First-principles data

Crystal; Theory; Closest C(ads)–Cu(surf) contact [angstrom]; Closest I(ads)–Cu(surf) contact [angstrom]; max. C-H bond length (adsorbate) [angstrom]; C–C bond distance in the adsorbate [angstrom]; Internal C-I bond length of the adsorbate [angstrom]
CH3CHI(ads) on Cu(111); rev-vdW-DF2; 1.98; 2.74; 1.11; 1.51; 2.28